Q: What does r2SCAN+rVV10 give for a surface N atom (bonded to 6 Mo; 2.3 Å below the surface's top heavy atom; one of 8 alike) of bare β-Mo2N(001)?
A: The shortest bond length N-Mo is 1.99 Å and the longest bond length N-Mo is 2.14 Å.